Simulation summary

At the transition-state theory on rev-vdW-DF2//r2SCAN+rVV10 (no better than guessing on published processes) level, the initial uptake of HfCl4 after the inhibitor (dimethylamino)trimethylsilane (100 Pa; a full layer wherever it stays) on Cl-terminated Si(100)-(2×1) (one Cl per dimer atom) vs. a-SiO2 (4.1 OH/nm²) (at 10 Pa precursor) (remark: this method missed its lab check on sticking probabilities; first steps on ideal surfaces, not a film's selectivity; one patch of a glass that a learned potential made; the limits are for a further step that takes 1 s or no time; the slab has a lower form; this approach missed its lab check on selectivity; uptake on Cl-terminated Si is rough; uptake on SiO2 may be too high) shows a log10(uptake rate on Cl-terminated Si / uptake rate on SiO2) at 150 °C (lower bound) of -22.6, a log10(uptake rate on Cl-terminated Si / uptake rate on SiO2) at 250 °C (lower bound) of -20.4, an upper bound of log₁₀ of the uptake rate on chlorine-terminated silicon relative to SiO2 at 150 °C of -12.9 and an upper bound of log₁₀ of the uptake rate on chlorine-terminated silicon relative to SiO2 at 250 °C of -10.4.